Calculated properties

* SiS2 (P3221), under 1.5 GPa pressure: DFT-r2SCAN lowest optical phonon frequency at Γ (imaginary shown as negative) 69.98 cm-1, average ε∞ 5.556, direction-averaged n(0) 2.357, Δn (ne − no) 0.125
* YCo2BSi (I4mm): DFT-PBEsol lowest optical phonon frequency at Γ (imaginary shown as negative) 189.3 cm-1, phonon-induced electrical resistivity parallel to the basal plane at 300 K 18.43 uOhm cm, phonon contribution to the c-axis resistivity at 300 K 7.178 uOhm cm, λ 0.241, electronic mean free path ℓ at 300 K 10.12 nm
* KHfO3 (C2/m): DFT-PBEsol lowest optical phonon frequency at Γ (imaginary shown as negative) 91.62 cm-1, average ε∞ 3.796, direction-averaged n(0) 1.948
* MgCd2S3 (I-4m2), +1.5% uniaxial strain along [001]: DFT-PBEsol lowest optical phonon frequency at Γ (imaginary shown as negative) 49.51 cm-1, average lattice thermal conductivity at 300 K 9.528 W/m-K, κL perpendicular to c at 300 K 10.35 W/m-K, isotropic average of the lattice thermal conductivity tensor at 300 K in the absence of isotopic disorder 9.790 W/m-K
* Ba2CdBi2 (Cmc21): WC lowest optical phonon frequency at Γ (imaginary shown as negative) 40.49 cm-1
* InGa3P2As2 (Pm), on the lattice of InGa3P2Sb2: DFT-PBEsol lowest optical phonon frequency at Γ (imaginary shown as negative) 52.19 cm-1
* Ti2PdAu (Fm-3m): DFT-PBEsol lowest optical phonon frequency at Γ (imaginary shown as negative) 33.09 cm-1
* Ti2FeSn3 (Cmmm): DFT-r2SCAN (remark: not the ground state; doubtful) lowest optical phonon frequency at Γ (imaginary shown as negative) 82.27 cm-1
* CaAuMgSi2 (I-4m2): rev-vdW-DF2 lowest optical phonon frequency at Γ (imaginary shown as negative) 94.31 cm-1
* ordered Ge0.5Si0.5C (P-4m2): DFT-PBEsol lowest optical phonon frequency at Γ (imaginary shown as negative) 282.2 cm-1, average ε∞ 7.577, average lattice thermal conductivity at 300 K 221.3 W/m-K, κL perpendicular to c at 300 K 240.3 W/m-K, c-axis component of the lattice thermal conductivity tensor at 300 K 183.4 W/m-K, isotropic average of the lattice thermal conductivity tensor at 300 K in the absence of isotopic disorder 340.6 W/m-K
* Cu5Si (Cmmm): SevenNet-0 (machine-learned potential) lowest optical phonon frequency at Γ (imaginary shown as negative) 111.5 cm-1
* anatase-type ZrO2 (I41/amd): DFT-r2SCAN lowest optical phonon frequency at Γ (imaginary shown as negative) 136.6 cm-1, c-axis component of the lattice thermal conductivity tensor at 300 K 9.172 W/m-K; vs observed: ZrO2 (phase not stated): thermal conductivity 0.0195 W/(cm K) (ceramic, 298 K)